Computed values

Task: estimate the HSE06 result for barium magnesium fluoride (Ba6Mg7F26) (space group Immm).
Answer: calculated band gap 9.41 eV

Q: What does DD-RSH-CAM with spin-orbit coupling give for MgGa3GeN5 (space group Cmc2_1)?
A: The calculated band gap is 3.29 eV.

Task: estimate the HSE06 result for ZnAl2Te4 (space group I-4).
Answer: calculated band gap 2.45 eV

Task: estimate the r2SCAN+rVV10 result for Ca3MgCdSb2Te2 (space group R3m).
Answer: calculated band gap 1.25 eV